monoclinic Cs2 O2 S2 W1 in No. 15 by HSE06 -> calculated band-gap energy 3.82 eV
monoclinic S5 Te1 V2 W1 in No. 8 by r²SCAN+D3(BJ) -> DOS near E<sub>F</sub> (about ±0.2 eV) 0.321 states/eV per atom, spin polarization near the Fermi level -30.86 %, maximum site-projected spin moment 0.889 μ_B
tetragonal As2 Cs1 Mg4 P1 in No. 123 by r²SCAN -> calculated E<sub>g</sub> (direct) 1.738 eV
2H-gallium antimonide by PET-OMAD-S (machine-learned potential) -> mean phonon thermal conductivity κ<sub>ph</sub> at a temperature of 300 K 22.89 W/(m·K), lattice thermal conductivity κ<sub>⊥</sub> (normal to c) at 300 K 22.92 W/(m·K), c-axis lattice thermal conductivity at 300 K 22.82 W/(m·K), Tr(κ<sub>L</sub>)/3 at 300 K with zero isotopic mass variance 23.32 W/(m·K) [experiment: GaSb (cubic, F-43m): thermal conductivity 0.33 W/(cm K) (300 K); GaSb (zincblende, F-43m): thermal conductivity 0.32 W/(cm K), or 32 W/(m K) (single crystal, 300 K), thermal conductivity 33 W/(m K) (298 K)]
Hf2TaNbC4 in P2/m by PET-OMat-S (machine-learned potential) (remark: without LO-TO splitting) -> highest optical phonon frequency at Γ 691 cm-1
Sc2Co3Ga in R-3m by PET-OMat-S (machine-learned potential) -> bulk modulus B<sub>0</sub> 128 GPa
BeCu2GeS4 in I-42m by LDA -> formation energy from the elements -0.62 eV per atom
tetragonal N1 Ta1 Ti1 in No. 129 by HISS+SOC -> calculated band-gap energy 0.00 eV
tetragonal Cu1 Pd1 Pt1 Sn1 in No. 119 by r²SCAN -> cell volume per atom 15.4 Å3/atom
TaWSe2Te2 in P3m1 by optB86b-vdW -> DOS near E<sub>F</sub> (about ±0.2 eV) 0.512 states/eV per atom
tetragonal Co1 Cu1 Ga2 Ir2 Ti2 in No. 115 by PBEsol -> frequency of the lowest Γ-point optical mode (negative values denote imaginary frequencies) 79.35 cm-1
hexagonal Cu1 Sc1 Si1 in No. 189, at the lattice parameters of ScRuSi by HSEsol -> DOS near E<sub>F</sub> (about ±0.2 eV) 0.366 states/eV per atom
monoclinic Hf5 Se1 in No. 12 by HSE06 -> DOS near E<sub>F</sub> (about ±0.2 eV) 0.737 states/eV per atom
cubic Ag1 F6 Fr2 Ga1 in No. 225, (111)-plane biaxial strain: +1.5% by r²SCAN+D3(BJ)-ATM -> strain energy E<sub>s</sub> 1.832 meV per atom, mean in-plane normal stress in the tension-positive convention 1.106 GPa
tetragonal Cu1 In5 S4 Se4 in No. 111 by PBEsol -> frequency of the lowest Γ-point optical mode (negative values denote imaginary frequencies) 42.07 cm-1, mean phonon thermal conductivity κ<sub>ph</sub> at a temperature of 300 K 3.087 W/(m·K), lattice thermal conductivity κ<sub>⊥</sub> (normal to c) at 300 K 3.305 W/(m·K), c-axis lattice thermal conductivity at 300 K 2.649 W/(m·K), Tr(κ<sub>L</sub>)/3 at 300 K with zero isotopic mass variance 3.108 W/(m·K)
FrBiBr6 in R-3 by PBE0-1/3+SOC -> calculated E<sub>g</sub> (direct) 2.541 eV